Calculated properties

crystal & space group & system & method & result \\
\hline
In8P7As & F-43m & - & r²SCAN & electron effective mass m* 0.06 m0 \\
Al$_{2}$IrPt & I$\bar{4}$m2, No. 119 & - & r²SCAN & D$_{calc}$ 12.91 g cm⁻³; nearest-neighbor distance averaged over all atoms 2.583 Å; cell length a 3.653 Å; c-axis lattice parameter 8.504 Å; average nearest-neighbor distance at the 12-coordinate Ir site 2.730 Å \\
CaCo2SiSb & I4mm & +2.4% biaxial strain in the (001) plane & r²SCAN & relative change in the (001) interplanar spacing -2.437 % \\
CuPtW & P4/nmm, No. 129 & -2% (110) biaxial strain & MACE-MPA-0 (machine-learned potential) & frequency of the lowest Γ-point optical mode (negative values denote imaginary frequencies) 41.02 cm⁻¹ \\